Task: estimate the r2SCAN+rVV10 result for USc₂Na₃Te₆ in C2/m.
Answer: occupation n_3d per Sc atom 1.6, barycentre of the filled part of the Sc 3d band referenced to the valence band edge Ev -2.91 eV, occupation n_6d per U atom 2.1, occupation n_5f per U atom 3.2, barycentre of the filled part of the U 5f band referenced to the valence band edge Ev -0.15 eV and occupation n_5s per Te atom 1.7

Task: estimate the r²SCAN result for CrTi2Te4 in C2/m.
Answer: Js 0.39 T and spin polarisation at the Fermi level 100 %